Computed values

| Compound | Case | Method | Remark | Number of back bonds broken in the simulation cell |
|---|---|---|---|---|
| clean Ru(10-10) surface after uptake of 17.4 S atoms/nm² | 0.92 nm² cell | r²SCAN+rVV10 | a rebuilt layer, which a real surface needn't reach; r2SCAN+rVV10's magnetism here may be an artefact | 31 |
| GaN(0001) surface with 3/4 ML OH and 1/4 ML H2O atop Ga, after substitution of Cl for 8.6 OH per nm² | 1.05 nm² cell | r²SCAN+rVV10 | a rebuilt layer, which a real surface needn't reach; the polar slab has an unscreened field; the starting surface has a lower form | 6 |
| Ge(100)-(2×1), with one H on each dimer atom, after replacing 6.3 H per nm² by Br | 1.28 nm² cell | r²SCAN+rVV10 | - | 0 |
| clean Mo(211) surface after uptake of 4.1 S atoms/nm² | 0.97 nm² cell | r²SCAN+rVV10 | r2SCAN+rVV10's magnetism here may be an artefact | 0 |
| NiAl(110) surface carrying 8.7 adsorbed nitrogen atoms per nm², with no adsorbates beforehand | 0.92 nm² cell | r²SCAN+rVV10 | a rebuilt layer, which a real surface needn't reach | 43 |
| initially bare monoclinic HfO2 (-111) surface at a HF coverage of 5.3 nm⁻² | 1.31 nm² cell | r²SCAN+rVV10 | a rebuilt layer, which a real surface needn't reach | 6 |
| W(110) precovered with 0.5 ML O in threefold hollow sites (2×1), with 7.1 Cl/nm² then adsorbed | 1.13 nm² cell | r²SCAN+rVV10 | a rebuilt layer, which a real surface needn't reach | 8 |
| initially bare NiSi(010) surface (Pnma, shortest axis b) at an adsorbed S coverage of 0.9 nm⁻² | 1.13 nm² cell | r²SCAN+rVV10 | a rebuilt layer, which a real surface needn't reach; the starting surface has a lower form | 4 |
| H-capped 4H-SiC(000-1) with 6.1 H per nm² swapped for I (one H on every top C before exchange) | 0.98 nm² cell | r²SCAN+rVV10 | on the hexagonally stacked one of this polytype's two terraces | 0 |
| Si(111) with a full top-site H termination (one H per top Si atom) after adsorbing 2.6 HCl per nm² | 1.15 nm² cell | r²SCAN+rVV10 | a rebuilt layer, which a real surface needn't reach | 3 |
| a rearranged form of bare β-Si3N4(0001), after adsorbing 9.3 Cl per nm² | 1.50 nm² cell | r²SCAN+rVV10 | a rebuilt layer, which a real surface needn't reach | 11 |
| initially unpassivated cubic TaN(100) with hydrogen adsorbed to an areal density of 10.4 atoms/nm² | 0.77 nm² cell | r²SCAN+rVV10 | a rebuilt layer, which a real surface needn't reach; the slab may be too thin; the starting surface has a lower form | 8 |
| ZrN(100) surface carrying 28.6 adsorbed oxygen atoms per nm², with no adsorbates beforehand | 0.84 nm² cell | r²SCAN+rVV10 | a rebuilt layer, which a real surface needn't reach; its electronic state is in doubt; the slab may be too thin | 76 |
| clean Ag(100) surface after uptake of 6.0 O atoms/nm² | 1.33 nm² cell | r²SCAN+rVV10 | - | 0 |
| AlN(10-10), with one NH2 on each top Al and one H on each top N, after replacing 1.1 NH2 per nm² by Br | 0.93 nm² cell | r²SCAN+rVV10 | - | 0 |
| initially clean m-WO3(001) after O → 2 Cl exchange at 0.9 O sites per nm² | 1.08 nm² cell | r²SCAN+rVV10 | - | 0 |
| initially bare diamond(100), with symmetric dimers (2×1), after adsorbing 15.8 HF per nm² | 1.01 nm² cell | r²SCAN+rVV10 | r2SCAN+rVV10's magnetism here may be an artefact | 0 |
| initially bare C-type (bixbyite) Y2O3(111) after HBr adsorption to a surface coverage of 4.6 per square nanometer | 1.94 nm² cell | r²SCAN+rVV10 | a rebuilt layer, which a real surface needn't reach | 4 |
| GaAs(110) surface carrying 5.9 adsorbed hydrogen atoms per nm², with no adsorbates beforehand | 1.35 nm² cell | r²SCAN+rVV10 | - | 0 |